First-principles data

Within r2SCAN-D4/SMD//B3LYP-D4, Si–Sn bond oxidation in Si(OH)3-SnH3 (SiGeSn cluster model) by aqueous H2O2 (3 further explicit waters, etchant at 1 mol/L, multistep oxidation) (remark: this method missed its lab check) is found to have a ΔG(separated reactants → reactant complex) at 25 °C of 18.1 kJ mol⁻¹, a relative free energy ΔG of the adduct IM1 at 25 °C (separated reactants taken as zero) of 53.0 kJ mol⁻¹, a free energy of the second transition state (Si–Sn bond breaking and hydrogen transfer) with respect to the isolated reactants at 25 °C of 54.2 kJ mol⁻¹, a Gibbs free energy of the second intermediate (bond cleaved, new group on the central atom) relative to the separated reactants at 25 °C of 20.8 kJ mol⁻¹, a Gibbs energy of the third transition state relative to the separated reactants (Sn-O forms, O-O breaks and H transfer, 25 °C) of 27.3 kJ/mol and a G(product complex) − G(separated reactants) at 25 °C of -456.5 kJ mol⁻¹.
Within ωB97M-V/C-PCM//B3LYP-D4, the aqueous cleavage of the Si-Si bond of SiH(GeH3)(SiH3)-SiH3 (a cluster model of SiGe) by water (3 further explicit waters, in pure water, direct path with no adduct) (remark: this method missed its lab check) is found to have a ΔG(separated reactants → reactant complex) at 25 °C of 34.6 kJ mol⁻¹, a Gibbs energy of activation Δ‡G at 25 °C referenced to the separated reactants (Si–O bond making, Si–Si bond breaking, 4 hydrogen transfers) of 153.6 kJ mol⁻¹ and a G(product complex) − G(separated reactants) at 25 °C of -31.0 kJ mol⁻¹.
Within DLPNO-CCSD(T)/CBS//B3LYP-D4 plus ωB97M-V/SMD solvation, the oxidation of the Si–Si bond in the silicon cluster model Si(SiH3)F2-SiH3 by ClO⁻ in aqueous solution (3 further explicit waters, etchant at 1 mol/L, multistep oxidation) (remark: this method missed its lab check) is found to have a ΔG(separated reactants → reactant complex) at 25 °C of 40.0 kJ mol⁻¹, a Gibbs free energy of the intermediate (adduct) relative to the separated reactants at 25 °C of -9.2 kJ mol⁻¹, a Gibbs energy of the second transition state relative to the separated reactants (Si-O forms, Si-Si breaks and O-Cl breaks, 25 °C) of 10.4 kJ/mol and a G(product complex) − G(separated reactants) at 25 °C of -509.5 kJ mol⁻¹.
HF2⁻ attack on a SiH(SiH3)2-GeH3 cluster representing SiGe with Si–Ge bond rupture in aqueous medium (3 further explicit waters, etchant at 1 mol/L, associative path) was studied in r2SCAN-D4/SMD//B3LYP-D4 (remark: this method missed its lab check), where its ΔG(separated reactants → reactant complex) at 25 °C equals 30.2 kJ mol⁻¹, its Gibbs energy of activation Δ‡G for TS1 measured from the isolated reactants (formation of the Si-F bond, 25 °C) equals 62.5 kJ mol⁻¹, its Gibbs free energy of the intermediate (adduct) relative to the separated reactants at 25 °C equals 59.0 kJ mol⁻¹, its ΔG(TS2, Si–Ge cleavage + 2 H transfers) vs. separated reactants at 25 °C equals 104.4 kJ mol⁻¹ and its G(product complex) − G(separated reactants) at 25 °C equals -19.2 kJ mol⁻¹.
combined attack by HF(aq) and H3O⁺(aq) on the SiON model cluster Si(OSiH3)2(NH2)-OSiH3 with rupture of the Si–O bond (3 further explicit waters, etchant at 1 mol/L, its parts already together, associative path) was studied in r2SCAN-D4/SMD//B3LYP-D4 (remark: this method missed its lab check), where its ΔG(separated reactants → reactant complex) at 25 °C equals -5.8 kJ mol⁻¹, its relative Gibbs free energy of TS1 (Si-F bond forming and 2 H transfers, 25 °C, separated reactants set to zero) equals 3.6 kJ mol⁻¹, its relative free energy ΔG of the adduct IM1 at 25 °C (separated reactants taken as zero) equals -40.8 kJ mol⁻¹, its G(TS2) − ΣG(isolated reactants) for the Si–O bond-forming step at 25 °C equals 0.3 kJ mol⁻¹, its Gibbs energy ΔG of the 2nd intermediate (addition complex) relative to the infinitely separated reactants at 25 °C equals -13.8 kJ mol⁻¹ and its ΔG(separated reactants → adduct IM3) at 25 °C equals -18.4 kJ mol⁻¹.
HF2⁻ attack on a Ga(OH)2(H2O)-AsH2 cluster representing GaAs with Ga–As bond rupture in aqueous medium (3 further explicit waters, etchant at 1 mol/L, a path on which the metal first binds the new group) was studied in PBE0-D3(BJ)/SMD//B3LYP-D4 (remark: this method missed its lab check; includes the metal's uptake of water; the metal may hold too few waters), where its ΔG(separated reactants → reactant complex) at 25 °C equals -9.2 kJ mol⁻¹, its Gibbs energy of activation Δ‡G for TS1 measured from the isolated reactants (formation of the Ga-F bond, 25 °C) equals 26.5 kJ mol⁻¹, its ΔG of the first intermediate (bond unbroken, new non-aqua ligand on the metal) vs. separated reactants at 25 °C equals -18.3 kJ mol⁻¹, its free energy of the hydrogen-transfer transition state TS2 with respect to the isolated reactants at 25 °C equals 38.0 kJ mol⁻¹, its ΔG(separated reactants → Int2) at 25 °C, with the bond still intact and a new ligand other than water on the metal equals 31.8 kJ mol⁻¹ and its G(product complex) − G(separated reactants) at 25 °C equals -19.0 kJ mol⁻¹.
the Si(OH)3-OSiH3 + 2 HF reaction (aqueous, Si-O cleavage, SiO2 cluster model) (3 further explicit waters, etchant at 1 mol/L, its parts already together, associative path) was studied in r2SCAN-D4/SMD//B3LYP-D4 (remark: this method missed its lab check), where its ΔG(separated reactants → reactant complex) at 25 °C equals 10.1 kJ mol⁻¹, its relative Gibbs energy of TS1 (Si-F bond forming and H transfer, 25 °C, separated reactants taken as zero) equals 51.8 kJ mol⁻¹, its relative free energy ΔG of the adduct IM1 at 25 °C (separated reactants taken as zero) equals 32.2 kJ mol⁻¹, its Gibbs energy ΔG at 25 °C of transition state 2 (3 hydrogen transfers) referenced to infinitely separated reactants equals 36.1 kJ mol⁻¹, its Gibbs energy ΔG of the 2nd intermediate (addition complex) relative to the infinitely separated reactants at 25 °C equals 37.0 kJ mol⁻¹ and its G(product complex) − G(separated reactants) at 25 °C equals 6.0 kJ mol⁻¹.
the aqueous cleavage of the Si-Si bond of SiH2(OH)-SiH2BH3⁻ (a cluster model of boron-doped silicon) by HF (3 further explicit waters, etchant at 1 mol/L, associative path) was studied in PBE0-D3(BJ)/SMD//B3LYP-D4 (remark: this method missed its lab check), where its ΔG(separated reactants → reactant complex) at 25 °C equals 15.6 kJ mol⁻¹, its Gibbs free energy of the intermediate (adduct) relative to the separated reactants at 25 °C equals 72.3 kJ mol⁻¹, its TS2 free energy referenced to the infinitely separated reactants (Si–Si bond rupture and H transfer, 25 °C) equals 130.5 kJ mol⁻¹ and its G(product complex) − G(separated reactants) at 25 °C equals -77.9 kJ mol⁻¹.